r²SCAN+U run on monoclinic Mg4Mn5O18Te3 (C2/c) finished: number of electrons in occupied 2p states per O atom = 5.2, centroid of the occupied O 2p PDOS (E_VBM = 0) = -3.85 eV
r²SCAN+U run on K2NiRhF6 (I4/mmm) finished: number of electrons in occupied 3p states per K atom = 6.0, centroid of the occupied K 3p PDOS (E_VBM = 0) = -13.03 eV, number of electrons in occupied 3d states per Ni atom = 8.1, centroid of the occupied Ni 3d PDOS (E_VBM = 0) = -3.75 eV, number of electrons in occupied 4d states per Rh atom = 7.5, centroid of the occupied Rh 4d PDOS (E_VBM = 0) = -1.23 eV
r²SCAN+rVV10 run on monoclinic indium bismuth telluride (In5Bi2Te) (Cm) finished: number of electrons in occupied 5s states per In atom = 1.4, EF-referenced center of mass of the occupied In 5s partial DOS = -4.90 eV, number of electrons in occupied 5p states per In atom = 1.7, number of electrons in occupied 6s states per Bi atom = 1.8, EF-referenced center of mass of the occupied Bi 6s partial DOS = -10.78 eV, number of electrons in occupied 6p states per Bi atom = 3.1
r²SCAN+rVV10 run on monoclinic C17H16O (P21) finished: number of electrons in occupied 2p states per C atom = 2.9, centroid of the occupied C 2p PDOS (E_VBM = 0) = -5.10 eV, number of electrons in occupied 1s states per H atom = 0.7, centroid of the occupied H 1s PDOS (E_VBM = 0) = -5.99 eV, number of electrons in occupied 2p states per O atom = 4.2, centroid of the occupied O 2p PDOS (E_VBM = 0) = -4.99 eV
DFT-r2SCAN run on orthorhombic La-Ag-Au compound La2Ag2Au (Amm2) finished: number of electrons in occupied 5d states per La atom = 2.3, EF-referenced center of mass of the occupied La 5d partial DOS = -2.08 eV, number of electrons in occupied 4f states per La atom = 0.2, EF-referenced center of mass of the occupied La 4f partial DOS = -2.04 eV, number of electrons in occupied 4d states per Ag atom = 9.7, EF-referenced center of mass of the occupied Ag 4d partial DOS = -5.06 eV
DFT-r2SCAN run on Mg2Zr4Ti (Cmmm) finished: number of electrons in occupied 4d states per Zr atom = 3.2, EF-referenced center of mass of the occupied Zr 4d partial DOS = -1.40 eV, number of electrons in occupied 3d states per Ti atom = 2.8, EF-referenced center of mass of the occupied Ti 3d partial DOS = -1.16 eV
DFT-r2SCAN run on rhombohedral cobalt rhodium germanide (CoRh4Ge2) (R-3m) finished: number of electrons in occupied 4p states per Ge atom = 2.7, EF-referenced center of mass of the occupied Ge 4p partial DOS = -4.31 eV
DFT-r2SCAN run on orthorhombic Sr-Ag-Au compound Sr2AgAu2 (Immm) finished: number of electrons in occupied 4d states per Ag atom = 9.9, EF-referenced center of mass of the occupied Ag 4d partial DOS = -4.71 eV, number of electrons in occupied 5d states per Au atom = 9.8, EF-referenced center of mass of the occupied Au 5d partial DOS = -4.61 eV
DFT-r2SCAN run on tetragonal calcium yttrium magnesium oxide (Ca2YMgO) (P4/mmm) finished: number of electrons in occupied 4d states per Y atom = 2.2, EF-referenced center of mass of the occupied Y 4d partial DOS = -1.69 eV, number of electrons in occupied 2p states per O atom = 5.2, EF-referenced center of mass of the occupied O 2p partial DOS = -5.45 eV
DFT-r2SCAN run on tetragonal lanthanum rhodium gold antimonide (La2Rh4AuSb3) (P-4m2) finished: number of electrons in occupied 5d states per La atom = 2.1, EF-referenced center of mass of the occupied La 5d partial DOS = -2.54 eV, number of electrons in occupied 4f states per La atom = 0.2, EF-referenced center of mass of the occupied La 4f partial DOS = -1.80 eV, number of electrons in occupied 4d states per Rh atom = 8.5, EF-referenced center of mass of the occupied Rh 4d partial DOS = -2.53 eV
r²SCAN+rVV10 run on Fr2AuI5 (I4mm) finished: number of electrons in occupied 5d states per Au atom = 9.4, centroid of the occupied Au 5d PDOS (E_VBM = 0) = -4.03 eV, number of electrons in occupied 5p states per I atom = 5.4, centroid of the occupied I 5p PDOS (E_VBM = 0) = -1.66 eV
DFT-r2SCAN run on tetragonal Sc-Mg-Pd compound Sc3MgPd2 (P4/mmm) finished: number of electrons in occupied 3d states per Sc atom = 1.8, EF-referenced center of mass of the occupied Sc 3d partial DOS = -1.92 eV, number of electrons in occupied 4d states per Pd atom = 9.3, EF-referenced center of mass of the occupied Pd 4d partial DOS = -3.73 eV
DFT-r2SCAN run on orthorhombic strontium copper oxide (SrCu2O3) (Cmmm) finished: number of electrons in occupied 3d states per Cu atom = 9.2, centroid of the occupied Cu 3d PDOS (E_VBM = 0) = -2.62 eV, number of electrons in occupied 2p states per O atom = 5.2, centroid of the occupied O 2p PDOS (E_VBM = 0) = -3.28 eV
DFT-r2SCAN run on orthorhombic terbium iridium germanide (TbIrGe) (Pnma) finished: number of electrons in occupied 5d states per Tb atom = 2.2, EF-referenced center of mass of the occupied Tb 5d partial DOS = -2.75 eV, number of electrons in occupied 5d states per Ir atom = 8.0, EF-referenced center of mass of the occupied Ir 5d partial DOS = -2.88 eV, number of electrons in occupied 4s states per Ge atom = 1.3, EF-referenced center of mass of the occupied Ge 4s partial DOS = -9.43 eV
DFT-r2SCAN run on cubic potassium sodium rhodium fluoride (K2NaRhF6) (Fm-3m) finished: number of electrons in occupied 3p states per K atom = 6.0, centroid of the occupied K 3p PDOS (E_VBM = 0) = -12.30 eV, number of electrons in occupied 4d states per Rh atom = 7.1, centroid of the occupied Rh 4d PDOS (E_VBM = 0) = -1.88 eV, number of electrons in occupied 2p states per F atom = 5.7, centroid of the occupied F 2p PDOS (E_VBM = 0) = -4.11 eV
DFT-r2SCAN run on tetragonal Pd-Au-Zn compound Pd2AuZn4 (I4/mmm) finished: number of electrons in occupied 4d states per Pd atom = 9.6, EF-referenced center of mass of the occupied Pd 4d partial DOS = -3.44 eV, number of electrons in occupied 5d states per Au atom = 9.8, EF-referenced center of mass of the occupied Au 5d partial DOS = -5.57 eV, number of electrons in occupied 3d states per Zn atom = 10, EF-referenced center of mass of the occupied Zn 3d partial DOS = -7.66 eV
DFT-r2SCAN run on trigonal barium aluminum vanadium oxide (BaAlV2O8) (P-3m1) finished: number of electrons in occupied 2p states per O atom = 4.9, EF-referenced center of mass of the occupied O 2p partial DOS = -2.13 eV
DFT-r2SCAN run on Hf2Co4Ga3 (C2/m) finished: number of electrons in occupied 4p states per Ga atom = 2.5, EF-referenced center of mass of the occupied Ga 4p partial DOS = -3.64 eV
r²SCAN+U run on Sr2BiFeO6 (P21/c) finished: number of electrons in occupied 6s states per Bi atom = 1.0, centroid of the occupied Bi 6s PDOS (E_VBM = 0) = -9.46 eV, number of electrons in occupied 6p states per Bi atom = 1.1, centroid of the occupied Bi 6p PDOS (E_VBM = 0) = -4.55 eV, number of electrons in occupied 3d states per Fe atom = 5.6, centroid of the occupied Fe 3d PDOS (E_VBM = 0) = -5.92 eV
DFT-r2SCAN run on orthorhombic Al2Hf3InNiRh2 (Amm2) finished: number of electrons in occupied 5s states per In atom = 1.1, EF-referenced center of mass of the occupied In 5s partial DOS = -6.34 eV, number of electrons in occupied 5p states per In atom = 2.4, EF-referenced center of mass of the occupied In 5p partial DOS = -3.05 eV, number of electrons in occupied 3p states per Al atom = 2.4, EF-referenced center of mass of the occupied Al 3p partial DOS = -3.09 eV
DFT-r2SCAN run on monoclinic lanthanum copper sulfide (LaCuS2) (P21/c) finished: number of electrons in occupied 5d states per La atom = 1.8, number of electrons in occupied 4f states per La atom = 0.2, centroid of the occupied La 4f PDOS (E_VBM = 0) = -1.91 eV, number of electrons in occupied 3d states per Cu atom = 9.7, centroid of the occupied Cu 3d PDOS (E_VBM = 0) = -1.98 eV, number of electrons in occupied 3p states per S atom = 4.8
r²SCAN+rVV10 run on hexagonal radium arsenide (RaAs) (P-62m) finished: number of electrons in occupied 4s states per As atom = 1.8, centroid of the occupied As 4s PDOS (E_VBM = 0) = -9.59 eV, number of electrons in occupied 4p states per As atom = 4.5, centroid of the occupied As 4p PDOS (E_VBM = 0) = -1.52 eV
DFT-r2SCAN run on tetragonal lanthanum nickel gallium silicide (LaNi2GaSi) (P4/nmm) finished: number of electrons in occupied 5d states per La atom = 2.3, EF-referenced center of mass of the occupied La 5d partial DOS = -2.72 eV, number of electrons in occupied 4f states per La atom = 0.2, EF-referenced center of mass of the occupied La 4f partial DOS = -1.82 eV, number of electrons in occupied 3d states per Ni atom = 8.9, EF-referenced center of mass of the occupied Ni 3d partial DOS = -1.98 eV
r²SCAN+rVV10 run on orthorhombic cesium beryllium scandium telluride (CsBeScTe3) (Cmcm) finished: number of electrons in occupied 5p states per Te atom = 4.6, centroid of the occupied Te 5p PDOS (E_VBM = 0) = -2.33 eV
DFT-r2SCAN run on orthorhombic Nd-Zn compound Nd3Zn11 (Immm) finished: number of electrons in occupied 5d states per Nd atom = 3.1, EF-referenced center of mass of the occupied Nd 5d partial DOS = -2.05 eV, number of electrons in occupied 3d states per Zn atom = 10, EF-referenced center of mass of the occupied Zn 3d partial DOS = -7.42 eV
DFT-r2SCAN run on Sr6InGa (I4/mmm) finished: number of electrons in occupied 5s states per In atom = 1.7, EF-referenced center of mass of the occupied In 5s partial DOS = -5.17 eV, number of electrons in occupied 5p states per In atom = 3.1, EF-referenced center of mass of the occupied In 5p partial DOS = -1.16 eV, number of electrons in occupied 4s states per Ga atom = 1.8, EF-referenced center of mass of the occupied Ga 4s partial DOS = -5.65 eV
DFT-r2SCAN run on VMnCoRu (F-43m) finished: number of electrons in occupied 4d states per Ru atom = 7.4, EF-referenced center of mass of the occupied Ru 4d partial DOS = -3.04 eV
DFT-r2SCAN run on Sc2HfRu2 (Cmmm) finished: number of electrons in occupied 3d states per Sc atom = 1.8, EF-referenced center of mass of the occupied Sc 3d partial DOS = -1.75 eV, number of electrons in occupied 5d states per Hf atom = 2.9, EF-referenced center of mass of the occupied Hf 5d partial DOS = -2.88 eV, number of electrons in occupied 4d states per Ru atom = 7.5, EF-referenced center of mass of the occupied Ru 4d partial DOS = -2.43 eV
DFT-r2SCAN run on monoclinic barium zinc vanadium oxide (BaZnV2O7) (P21/c) finished: number of electrons in occupied 5p states per Ba atom = 5.9, centroid of the occupied Ba 5p PDOS (E_VBM = 0) = -9.90 eV, number of electrons in occupied 3d states per Zn atom = 9.9, centroid of the occupied Zn 3d PDOS (E_VBM = 0) = -4.09 eV, number of electrons in occupied 3d states per V atom = 3.0, centroid of the occupied V 3d PDOS (E_VBM = 0) = -2.95 eV
DFT-r2SCAN run on orthorhombic yttrium tin silicide (Y6SnSi2) (Immm) finished: number of electrons in occupied 3p states per Si atom = 3.1, EF-referenced center of mass of the occupied Si 3p partial DOS = -2.66 eV
DFT-r2SCAN run on monoclinic lead zirconium titanium oxide (Pb5Zr3Ti2O15) (Cm) finished: number of electrons in occupied 6s states per Pb atom = 1.8, centroid of the occupied Pb 6s PDOS (E_VBM = 0) = -5.49 eV, number of electrons in occupied 6p states per Pb atom = 0.9, centroid of the occupied Pb 6p PDOS (E_VBM = 0) = -3.00 eV, number of electrons in occupied 4d states per Zr atom = 1.8, centroid of the occupied Zr 4d PDOS (E_VBM = 0) = -3.37 eV
DFT-r2SCAN run on cubic Ba-Mg-Cu-Zn compound Ba2Mg6CuZn (Fm-3m) finished: number of electrons in occupied 5p states per Ba atom = 6.0, EF-referenced center of mass of the occupied Ba 5p partial DOS = -14.24 eV, number of electrons in occupied 3d states per Cu atom = 9.9, EF-referenced center of mass of the occupied Cu 3d partial DOS = -3.57 eV, number of electrons in occupied 3d states per Zn atom = 10, EF-referenced center of mass of the occupied Zn 3d partial DOS = -7.65 eV